Calculated properties

| Crystal | Symmetry | Method | Bulk modulus K [GPa] |
|---|---|---|---|
| Na2NiTiO4 | P2/c | r2SCAN+U | 126 |
| cubic LiHfPdIn | F-43m | r2SCAN meta-GGA | 119 |
| tetragonal NdBiTe | P4/nmm | r2SCAN+rVV10 | 61 |
| hexagonal Hf₃Se₄ | P6₃/m | r2SCAN meta-GGA | 68 |
| monoclinic Ni₅O₇ | C2/m | r2SCAN+U | 141 |
| rhombohedral Zr₂BSe | R-3m | r2SCAN meta-GGA | 134 |
| rhombohedral Tm₅Lu₃O₁₂ | R-3 | r2SCAN meta-GGA | 165 |
| tetragonal Na₂Ag₄PbBr₄Cl₄ | I4/mmm | r2SCAN+rVV10 | 34 |
| Zn3WN4 | P-43m | r2SCAN meta-GGA | 164 |
| rhombohedral Zr₆TiN₆H₂ | R-3m | r2SCAN meta-GGA | 236 |
| (C2H6)(CH4)(HCl)2(PClF2) | P1 | r2SCAN+rVV10 | 6 |
| orthorhombic TcIrSi₃ | Pbcn | r2SCAN meta-GGA | 225 |